Computed values

Q: What does ωB97M-V/SMD//B3LYP-D4 with 12 explicit outer waters and a learned potential's vibrations give for the aqueous conversion of [Y(C3H2O4)2(H2O)5]⁻ (square antiprismatic, singlet, ligand bound by 3 carboxyl O) to [Y(C3H2O4)2(H2O)6]⁻ (dodecahedral, singlet, ligand bound by 2 carboxyl O) (balanced by liquid water; ligand, in any protonation state: malonate) (remark: not checked against measurements; unsure by about 10 kJ/mol)?
A: The Gibbs energy change under standard-state conditions at 25 °C is 10.0 kJ mol⁻¹.

Q: What does ωB97M-V/SMD//B3LYP-D4 with no outer waters give for the aqueous conversion of [Ru(C6H18N4)(H2O)2]³⁺ (octahedral, doublet, ligand bound by 4 amine N) to [Ru(C6H19N4)(OH)(H2O)2]³⁺ (octahedral, doublet, ligand bound by 3 amine N, protonated at amine N) (balanced by liquid water; ligand, in any protonation state: triethylenetetramine) (remark: not checked against measurements)?
A: The Gibbs energy change under standard-state conditions at 25 °C is 22.6 kJ mol⁻¹.

Q: What does r2SCAN-D4/SMD//B3LYP-D4 with no outer waters give for the aqueous conversion of [Co(C3H4N2)3(H2O)3]²⁺ (octahedral, quartet, ligand bound by 3 ring N, protonated at ring N ×3) to [Co(C3H4N2)3(H2O)3]²⁺ (octahedral, doublet, ligand bound by 3 ring N, protonated at ring N ×3) (ligand, in any protonation state: imidazole) (remark: not checked against measurements)?
A: The Gibbs energy change under standard-state conditions at 25 °C is 9.2 kJ mol⁻¹.

Task: estimate the LC-ωPBE-D3(BJ)/SMD//B3LYP-D4 with no outer waters result for the aqueous conversion of [Cu(NO3)(OH)(H2O)4] (octahedral, doublet, ligand bound by 1 O) to [Cu(NO3)(OH)(H2O)2] (square planar, doublet, ligand bound by 1 O) (balanced by liquid water; ligand, in any protonation state: nitrate) (remark: not checked against measurements).
Answer: Gibbs energy change under standard-state conditions at 25 °C -16.3 kJ mol⁻¹

Q: What does LC-ωPBE-D3(BJ)/SMD//B3LYP-D4 with no outer waters give for the aqueous conversion of [Mg(C2H5O7P2)(H2O)4]⁻ (octahedral, singlet, ligand bound by 2 phosphoryl O, protonated at alcohol O and phosphoryl O) to [Mg(C2H5O7P2)(H2O)3]⁻ (square pyramidal, singlet, ligand bound by 2 phosphoryl O, protonated at alcohol O and phosphoryl O) (balanced by liquid water; ligand, in any protonation state: 1-hydroxyethane-1,1-diphosphonate) (remark: not checked against measurements)?
A: The Gibbs energy change under standard-state conditions at 25 °C is 14.6 kJ mol⁻¹.

Q: What does r2SCAN-D4/SMD//B3LYP-D4 with no outer waters give for the aqueous conversion of [VO(C2HO4)(C2H2O4)(OH)(H2O)2]⁺ (distorted octahedral, singlet, ligand bound by 2 carboxyl O, protonated at carboxyl O ×3) to [VO(C2HO4)(C2H2O4)(OH)(H2O)]⁺ (octahedral, singlet, ligand bound by 3 carboxyl O, protonated at carboxyl O ×3) (balanced by liquid water; ligand, in any protonation state: oxalate) (remark: not checked against measurements)?
A: The Gibbs energy change under standard-state conditions at 25 °C is 1.3 kJ mol⁻¹.

Q: What does r2SCAN-D4/SMD//B3LYP-D4 with no outer waters give for the aqueous conversion of [Sb(H2PO4)2(OH)(H2O)] (seesaw, singlet, ligand bound by 2 phosphoryl O, protonated at phosphoryl O ×4) to [Sb(HPO4)(H2PO4)(H2O)2] (seesaw, singlet, ligand bound by 2 phosphoryl O, protonated at phosphoryl O ×3) (balanced by liquid water; ligand, in any protonation state: phosphate) (remark: not checked against measurements)?
A: The Gibbs energy change under standard-state conditions at 25 °C is 4.2 kJ mol⁻¹.

Q: What does PBE0-D3(BJ)/SMD//B3LYP-D4 with no outer waters give for the aqueous conversion of [Pb(CH2N5)2(H2O)3] (roughly square pyramidal, singlet, ligand bound by 2 ring N) to [Pb(CH2N5)2(H2O)2] (seesaw, singlet, ligand bound by 2 ring N) (balanced by liquid water; ligand, in any protonation state: 5-aminotetrazolate) (remark: not checked against measurements)?
A: The Gibbs energy change under standard-state conditions at 25 °C is -9.9 kJ mol⁻¹.

Task: estimate the ωB97M-V/SMD//B3LYP-D4 with no outer waters result for the aqueous conversion of [Ru(C3H2O4)(OH)(H2O)4]⁻ (octahedral, singlet, ligand bound by 1 carboxyl O) to [Ru(C3H2O4)(OH)(H2O)3]⁻ (octahedral, singlet, ligand bound by 2 carboxyl O) (balanced by liquid water; ligand, in any protonation state: malonate) (remark: not checked against measurements).
Answer: Gibbs energy change under standard-state conditions at 25 °C -18.3 kJ mol⁻¹

Q: What does LC-ωPBE-D3(BJ)/SMD//B3LYP-D4 with no outer waters give for the aqueous conversion of [As(C4H2O6)(OH)3]²⁻ (octahedral, singlet, ligand bound by 2 alcohol O and 1 carboxyl O) to [AsO(C4H3O6)(OH)2]²⁻ (trigonal bipyramidal, singlet, ligand bound by 1 alcohol O and 1 carboxyl O, protonated at alcohol O) (balanced by liquid water; ligand, in any protonation state: L-tartrate) (remark: not checked against measurements)?
A: The Gibbs energy change under standard-state conditions at 25 °C is 11.3 kJ mol⁻¹.

Task: estimate the ωB97M-V/SMD//B3LYP-D4 with 12 explicit outer waters and a learned potential's vibrations result for the aqueous conversion of [Ce(C3H2O4)2(OH)(H2O)2]²⁻ (capped trigonal prismatic, doublet, ligand bound by 4 carboxyl O) to [Ce(C3H2O4)2(OH)(H2O)3]²⁻ (dodecahedral, doublet, ligand bound by 4 carboxyl O) (balanced by liquid water; ligand, in any protonation state: malonate) (remark: not checked against measurements; unsure by about 10 kJ/mol).
Answer: Gibbs energy change under standard-state conditions at 25 °C 2.0 kJ mol⁻¹

Q: What does r2SCAN-D4/SMD//B3LYP-D4 with no outer waters give for the aqueous conversion of [Hg(NH2OH)(OH)(H2O)2]⁺ (distorted seesaw, singlet, ligand bound by 1 amine N, protonated at O on N) to [Hg(NH2OH)(OH)(H2O)]⁺ (T-shaped, singlet, ligand bound by 1 amine N, protonated at O on N) (balanced by liquid water; ligand, in any protonation state: hydroxylamine) (remark: not checked against measurements)?
A: The Gibbs energy change under standard-state conditions at 25 °C is -2.5 kJ mol⁻¹.

Q: What does PBE0-D3(BJ)/SMD//B3LYP-D4 with no outer waters give for the aqueous conversion of [Pt(C6H5N3)(OH)4(H2O)] (octahedral, singlet, ligand bound by 1 ring N, protonated at ring N) to [Pt(C6H4N3)(OH)3(H2O)2] (octahedral, singlet, ligand bound by 1 ring N) (balanced by liquid water; ligand, in any protonation state: benzotriazole) (remark: not checked against measurements)?
A: The Gibbs energy change under standard-state conditions at 25 °C is 2.2 kJ mol⁻¹.

Task: estimate the PBE0-D3(BJ)/SMD//B3LYP-D4 with no outer waters result for the aqueous conversion of [Sc(SO4)(OH)(H2O)5] (pentagonal bipyramidal, singlet, ligand bound by 1 sulfuryl O) to [Sc(SO4)(OH)(H2O)3] (octahedral, singlet, ligand bound by 2 sulfuryl O) (balanced by liquid water; ligand, in any protonation state: sulfate) (remark: not checked against measurements).
Answer: Gibbs energy change under standard-state conditions at 25 °C -14.0 kJ mol⁻¹

Task: estimate the LC-ωPBE-D3(BJ)/SMD//B3LYP-D4 with no outer waters result for the aqueous conversion of [Mn(C4H5O6)(H2O)4]⁺ (octahedral, sextet, ligand bound by 1 alcohol OH and 1 carboxyl O, protonated at alcohol O, carboxyl O and coordinated alcohol O) to [Mn(C4H5O6)(H2O)5]⁺ (octahedral, sextet, ligand bound by 1 carboxyl O, protonated at alcohol O ×2 and carboxyl O) (balanced by liquid water; ligand, in any protonation state: L-tartrate) (remark: not checked against measurements).
Answer: Gibbs energy change under standard-state conditions at 25 °C 5.0 kJ mol⁻¹

Q: What does LC-ωPBE-D3(BJ)/SMD//B3LYP-D4 with no outer waters give for the aqueous conversion of [Pb(C2H4NO2)(OH)(H2O)] (distorted seesaw, singlet, ligand bound by 1 amine N and 1 carboxyl O) to [Pb(C2H4NO2)(OH)(H2O)2] (seesaw, singlet, ligand bound by 1 carboxyl O) (balanced by liquid water; ligand, in any protonation state: glycinate) (remark: not checked against measurements)?
A: The Gibbs energy change under standard-state conditions at 25 °C is 37.5 kJ mol⁻¹.

Q: What does ωB97M-V/SMD//B3LYP-D4 with 12 explicit outer waters and a learned potential's vibrations give for the aqueous conversion of [Hf(C5H7O2)2(OH)2(H2O)] (capped octahedral, singlet, ligand bound by 4 carbonyl O) to [Hf(C5H7O2)2(OH)2] (octahedral, singlet, ligand bound by 4 carbonyl O) (balanced by liquid water; ligand, in any protonation state: acetylacetonate) (remark: not checked against measurements; unsure by about 10 kJ/mol)?
A: The Gibbs energy change under standard-state conditions at 25 °C is 27.0 kJ mol⁻¹.

Q: What does LC-ωPBE-D3(BJ)/SMD//B3LYP-D4 with no outer waters give for the aqueous conversion of [Ge(C6H5O3)(OH)4]⁻ (octahedral, singlet, ligand bound by 1 carbonyl O and 1 phenolic O) to [Ge(C6H5O3)(OH)4]⁻ (trigonal bipyramidal, singlet, ligand bound by 1 phenolic O) (ligand, in any protonation state: maltolate) (remark: not checked against measurements)?
A: The Gibbs energy change under standard-state conditions at 25 °C is 5.2 kJ mol⁻¹.

Task: estimate the LC-ωPBE-D3(BJ)/SMD//B3LYP-D4 with no outer waters result for the aqueous conversion of [Fe(H3SiO4)2(H2O)4] (octahedral, quintet, ligand bound by 2 O, protonated at O ×6) to [Fe(H3SiO4)2(H2O)3] (trigonal bipyramidal, quintet, ligand bound by 2 O, protonated at O ×6) (balanced by liquid water; ligand, in any protonation state: silicate) (remark: not checked against measurements).
Answer: Gibbs energy change under standard-state conditions at 25 °C -11.1 kJ mol⁻¹

Q: What does LC-ωPBE-D3(BJ)/SMD//B3LYP-D4 with no outer waters give for the aqueous conversion of [Cu(C5H10NO2S)(H2O)3]⁺ (octahedral, doublet, ligand bound by 1 amine N, 1 carboxyl O and 1 thioether S) to [Cu(C5H10NO2S)(H2O)2]⁺ (square pyramidal, doublet, ligand bound by 1 amine N, 1 carboxyl O and 1 thioether S) (balanced by liquid water; ligand, in any protonation state: L-methioninate) (remark: not checked against measurements)?
A: The Gibbs energy change under standard-state conditions at 25 °C is -6.5 kJ mol⁻¹.

Task: estimate the ωB97M-V/SMD//B3LYP-D4 with 12 explicit outer waters and a learned potential's vibrations result for the aqueous conversion of [Sb(H3SiO4)(OH)2] (trigonal pyramidal, singlet, ligand bound by 1 O, protonated at O ×3) to [Sb(H3SiO4)(OH)2(H2O)] (seesaw, singlet, ligand bound by 1 O, protonated at O ×3) (balanced by liquid water; ligand, in any protonation state: silicate) (remark: not checked against measurements; unsure by about 10 kJ/mol).
Answer: Gibbs energy change under standard-state conditions at 25 °C 13.0 kJ mol⁻¹

Task: estimate the PBE0-D3(BJ)/SMD//B3LYP-D4 with no outer waters result for the aqueous conversion of [Cu(HO2)(H2O2)(O2)(H2O)] (square planar, triplet, ligand bound by 2 O and 1 OH, protonated at O ×2 and coordinated O) to [Cu(HO2)(H2O2)(O2)(H2O)] (square pyramidal, singlet, ligand bound by 3 O and 1 OH, protonated at O ×2 and coordinated O) (ligand, in any protonation state: peroxide) (remark: not checked against measurements; a ligand is largely a radical, so the oxidation state is only formal).
Answer: Gibbs energy change under standard-state conditions at 25 °C 44.6 kJ mol⁻¹

Task: estimate the r2SCAN-D4/SMD//B3LYP-D4 with no outer waters result for the aqueous conversion of [La(C3H2O4)(OH)(H2O)6] (distorted dodecahedral, singlet, ligand bound by 1 carboxyl O) to [La(C3H2O4)(OH)(H2O)5] (dodecahedral, singlet, ligand bound by 2 carboxyl O) (balanced by liquid water; ligand, in any protonation state: malonate) (remark: not checked against measurements).
Answer: Gibbs energy change under standard-state conditions at 25 °C 5.1 kJ mol⁻¹

Task: estimate the LC-ωPBE-D3(BJ)/SMD//B3LYP-D4 with no outer waters result for the aqueous conversion of [Ga(C6H19N4)(OH)(H2O)2]³⁺ (octahedral, singlet, ligand bound by 3 amine N, protonated at amine N) to [Ga(C6H19N4)(OH)(H2O)]³⁺ (trigonal bipyramidal, singlet, ligand bound by 3 amine N, protonated at amine N) (balanced by liquid water; ligand, in any protonation state: triethylenetetramine) (remark: not checked against measurements).
Answer: Gibbs energy change under standard-state conditions at 25 °C 8.1 kJ mol⁻¹